r2SCAN run on Si dangling bond (backed by two Ge and one O) with Sb in place of the Si near the interface of HfO2/SiO2 on Si0.75Ge0.25(001) strained to Si, lower Si0.75Ge0.25 (001) face against SiO2, interface 4, 0.4 Å into Si0.75Ge0.25 (remark: one site in one model; shallow levels aren't counted) finished: stable charge across the gap of Si0.75Ge0.25 = 0.00 e
HISS run on interstitial O near the interface of SiO2 on Si0.75Ge0.25(110) strained to Si, 0.3 Å into the Si0.75Ge0.25 from interface 1, bonded to 2 Si at charge 0 (remark: one site in one model; shallow levels aren't counted) finished: stable charge across the gap of Si0.75Ge0.25 = 0.00 e